- aminated monoclinic HfO₂(001) surface with 3.8 NH₂ and 3.8 OH groups per nm² (all in bridging sites), reaction O-H* + HfCl4 → O-HfCl3* + HCl at a full inhibitor layer of butanethiol (bound by BuSH + NH2* → C4H9S* + NH3; 3.8 per nm²), 1.06 nm² supercell: rev-vdW-DF2//r2SCAN+rVV10 (remark: not checked against measurements; other bonds change too; the slab has a lower form) reaction energy (from the separated reactants to the separated products) 0.02 eV